Calculated properties

crystal & symmetry & functional & Sommerfeld constant γ [mJ/(mol K²)] \\
\hline
Lu2Au3 intermetallic & I4/mmm & PBEsol with the coupling to phonons & 7.12 \\
hafnium beryllium boride (HfBeB) & I41md & PBEsol with the coupling to phonons & 4.03 \\
strontium rhodium hydride (SrRhH3) & Pm-3m & PBEsol with the coupling to phonons & 2.54 \\
Zr2Nb5 intermetallic & I4/mmm & PBEsol with the coupling to phonons & 57.66 \\
Hf2Nb5Pt intermetallic & P4/mmm & PBEsol with the coupling to phonons & 34.04 \\
niobium boride (Nb2B) & Cmcm & PBEsol with the coupling to phonons & 6.47 \\
copper antimonide (CuSb3) & R-3m & PBEsol with the coupling to phonons & 7.76 \\
BaIn intermetallic & Cmcm & PBEsol with the coupling to phonons & 1.81 \\
HgSb2 & P-3m1 & PBEsol with the coupling to phonons & 4.31 \\
Th2CH3 & P-3m1 & PBEsol with the coupling to phonons & 6.67 \\
BiCa2Ge2 & P4/mbm & PBEsol with the coupling to phonons & 3.80 \\
niobium silicide (Nb3Si2) & P4/mbm & PBEsol with the coupling to phonons & 14.53 \\
platinum cadmium antimonide (PtCdSb) & F-43m & PBEsol with the coupling to phonons & 3.49 \\
zirconium titanium telluride (ZrTiTe4) & P2/m & PBEsol with the coupling to phonons & 8.61 \\
Li2IrGa3 intermetallic & P-3m1 & PBEsol with the coupling to phonons & 8.12 \\
ScZrCd intermetallic & I4mm & PBEsol with the coupling to phonons & 7.43 \\